Simulation summary

Crystal  Symmetry  Functional  Result
MgO4RbV  F-43m, No. 216  r2SCAN  maximum oxygen nuclear quadrupole resonance (NQR) frequency 0.353 MHz
FeMnO6Sr2  Fm-3m, No. 225  r2SCAN+U  maximum oxygen nuclear quadrupole resonance (NQR) frequency 2.11 MHz
H6IrNaSr  F-43m, No. 216  r2SCAN  maximum hydrogen nuclear quadrupole resonance (NQR) frequency 0.064 MHz
Cu2ZnInS4  I-42m  r2SCAN  maximum sulfur nuclear quadrupole resonance (NQR) frequency 3.68 MHz